DFT results

compound	space group	functional	formation energy [eV per atom]
Ca2CdCs3F9	No. 164	r2SCAN	-3.40
BaGa2Mg3	No. 12	r2SCAN	-0.32
Ba2HO10Ru3	No. 19	r2SCAN	-1.72
Au2La	No. 191	r2SCAN	-0.89
Br8CaPbSr2	No. 10	r²SCAN+rVV10	-2.01
AgLa2Si3	No. 44	r2SCAN	-0.72
C12H12DyNaO12	No. 20	r²SCAN+rVV10	-0.99
GePd5Sc	No. 123	r2SCAN	-0.75